Computed values

| compound | symmetry | functional | result |
|---|---|---|---|
| Au3 Pd3 Sc2 | R32, no. 155 | r2SCAN meta-GGA | electrons per atom (filled shells, Sc 3d) 1.8; band centre from the Fermi level (filled shells, Sc 3d) -2.59 eV; electrons per atom (filled shells, Pd 4d) 9.4; band centre from the Fermi level (filled shells, Pd 4d) -2.88 eV; electrons per atom (filled shells, Au 5d) 9.7; band centre from the Fermi level (filled shells, Au 5d) -4.75 eV |
| Ba1 Bi1 K1 O4 | I4mm, no. 107 | r2SCAN meta-GGA | electrons per atom (filled shells, Bi 6p) 1.1; band centre from the valence band top (filled shells, Bi 6p) -3.55 eV; electrons per atom (filled shells, O 2p) 5.1; band centre from the valence band top (filled shells, O 2p) -1.33 eV |
| Cu2 La1 Zn9 | I4₁/amd, no. 141 | r2SCAN meta-GGA | electrons per atom (filled shells, La 5d) 3.2; band centre from the Fermi level (filled shells, La 5d) -2.20 eV; electrons per atom (filled shells, La 4f) 0.2; band centre from the Fermi level (filled shells, La 4f) -1.55 eV; electrons per atom (filled shells, Cu 3d) 9.8; band centre from the Fermi level (filled shells, Cu 3d) -3.30 eV |
| In9 Rh4 Y11 | Cmmm, no. 65 | r2SCAN meta-GGA | electrons per atom (filled shells, In 5p) 2.3; band centre from the Fermi level (filled shells, In 5p) -2.11 eV |
| Ge4 La2 Rh3 Ta1 | P-4m2, no. 115 | r2SCAN meta-GGA | electrons per atom (filled shells, La 5d) 2.1; band centre from the Fermi level (filled shells, La 5d) -2.65 eV; electrons per atom (filled shells, La 4f) 0.2; band centre from the Fermi level (filled shells, La 4f) -1.64 eV; electrons per atom (filled shells, Ta 5d) 3.9; band centre from the Fermi level (filled shells, Ta 5d) -2.18 eV |
| Ac1 O1 Rh1 Sb1 | P4/nmm, no. 129 | r2SCAN meta-GGA | electrons per atom (filled shells, Ac 6d) 1.4; band centre from the Fermi level (filled shells, Ac 6d) -4.24 eV; electrons per atom (filled shells, Ac 5f) 0.4; band centre from the Fermi level (filled shells, Ac 5f) -3.80 eV; electrons per atom (filled shells, Rh 4d) 8.4; band centre from the Fermi level (filled shells, Rh 4d) -2.90 eV |
| As2 Ce1 P3 | P2₁/m, no. 11 | r2SCAN meta-GGA | electrons per atom (filled shells, As 4p) 3.5; band centre from the Fermi level (filled shells, As 4p) -3.48 eV; electrons per atom (filled shells, P 3p) 3.4; band centre from the Fermi level (filled shells, P 3p) -4.76 eV |
| Cu1 Ge1 S7 Y3 | P6₃, no. 173 | r2SCAN meta-GGA | electrons per atom (filled shells, S 3p) 4.7; band centre from the valence band top (filled shells, S 3p) -2.75 eV |
| As2 P1 Sc6 Te3 | C2/m, no. 12 | r2SCAN meta-GGA | electrons per atom (filled shells, P 3p) 4.1; band centre from the Fermi level (filled shells, P 3p) -3.60 eV; electrons per atom (filled shells, Te 5s) 1.7; band centre from the Fermi level (filled shells, Te 5s) -12.31 eV; electrons per atom (filled shells, Te 5p) 4.7; band centre from the Fermi level (filled shells, Te 5p) -3.93 eV |
| F6 Mg1 Na1 Rb2 | Fm-3m, no. 225 | r2SCAN meta-GGA | electrons per atom (filled shells, Rb 4p) 6.0; band centre from the Fermi level (filled shells, Rb 4p) -6.55 eV; electrons per atom (filled shells, F 2p) 5.7; band centre from the Fermi level (filled shells, F 2p) -0.98 eV |
| Ba2 In1 Rh2 | Immm, no. 71 | r2SCAN meta-GGA | electrons per atom (filled shells, In 5p) 2.2; band centre from the Fermi level (filled shells, In 5p) -2.30 eV |
| Rb3Na(SeO3)2 | P-3m1 | r2SCAN meta-GGA | electrons per atom (filled shells, Rb 4p) 6.0; band centre from the valence band top (filled shells, Rb 4p) -9.02 eV; electrons per atom (filled shells, Se 4p) 2.2; band centre from the valence band top (filled shells, Se 4p) -4.47 eV; electrons per atom (filled shells, O 2p) 5.0; band centre from the valence band top (filled shells, O 2p) -1.97 eV |